DFT results

[PBEsol on r2SCAN geometries] RhAl (space group Pm-3m), Ta diffusing by the vacancy mechanism, Al-site substitutional–vacancy pair, vacancy also on the Al site (remark: not checked against measurements; may not be converged with the cell's size): vacancy–solute binding energy, positive for attraction = 0.23 eV
[rev-vdW-DF2//r2SCAN+rVV10] fluorinated (0001)-oriented alpha-phase Al2O3, fluorine areal density 10.2×10¹⁴ cm⁻², ligand transfer F* + SiHCl(CH3)2 → Cl* + SiHF(CH3)2, which hands Cl to a top Al atom (originally bonded to 2 O and 2 F), periodic surface cell, 1.37 nm² in area (remark: not checked against measurements; the starting site has a lower form): most strongly bound state energy found, relative to the isolated reactants = -1.09 eV, ΔE from the most strongly bound state found to the isolated products = 0.93 eV
[r2SCAN+rVV10 on r2SCAN geometries] CuZn (space group Pm-3m), (110) cleavage, interlayer spacing 2.06 Å at the cut, mixed Cu/Zn termination on both faces (remark: not checked against measurements): relaxed work of separation W_sep in the 1×1 surface cell (both surfaces combined) = 3.21 J/m2, sum of the unrelaxed surface energies of the two cleavage faces (γ_1 + γ_2) = 3.25 J/m2, maximum traction under rigid separation (estimated at the r2SCAN peak-traction opening) = 20.9 GPa
[r2SCAN with a full core hole] amorphous In-Ga-Zn oxide (In:Ga:Zn = 1:1:4), mean spectrum of 48 random O atoms, defect-free, 1 eV broadening, energy scale calibrated to ZnO's measured peak (remark: not checked against measurements; a learned potential made the glass): height of the only peak in the O K-edge absorption cross-section = 0.96 Mb
[HSE06] hexagonal La2O3 (space group P-3m1), Y on La's site next to a vacancy of O, charge +1, spin 1/2, on the O site with 6 La at a mean 2.73 Å, about Cs symmetry, nucleus: La with 6 O at 2.30 to 2.72 Å, with the most spin, mean of 2 alike (remark: the isotropic part lacks core polarization): ¹³⁹La Fermi contact hyperfine coupling = 128 MHz, lanthanum-139 axial hyperfine parameter b (with A∥ = a + 2b) = 22.2 MHz
[HSE06 ΔSCF on r2SCAN+rVV10 geometries] hydroxylated m-HfO2(-111) termination (per nm²: 2.3 terminal OH, 2.3 μ-OH, 2.3 H2O), C atom (in C4H10AlO; bonded to 3 H and C; one of 2 alike) of the adsorbed product of the step O-H* + AlMe2(OiPr) → O-AlMe(OiPr)* + CH4, surface coverage 0.76 nm⁻² (remark: not checked against measurements; the product may have lower forms): ΔE_B(C 1s) vs. C bonded to 3 H and C in AlMe2(OiPr)(g) = -0.62 eV
[RPBE//r2SCAN+rVV10] initially bare W(110), after adsorbing 3.5 N per nm², removal of one surface atom as W(g), 0.85 nm² cell (remark: not checked against measurements; an upper bound): E_removal (easiest site found, any ligands from the surface) = 8.58 eV
[transition-state theory on PBEsol with r2SCAN+rVV10's prefactor] single Cr adatom at a type-A step edge (square microfacet) of Ag(111) (remark: the same calculation in r2SCAN+rVV10 missed its lab check on barriers): hop frequency per pathway for crossing the descending step at 25 °C = 2100 s⁻¹, hop frequency per pathway for crossing the descending step at 100 °C = 130000 s⁻¹, hop frequency per pathway for crossing the descending step at 250 °C = 1.5e+07 s⁻¹, hop frequency per pathway for crossing the descending step at 400 °C = 2.1e+08 s⁻¹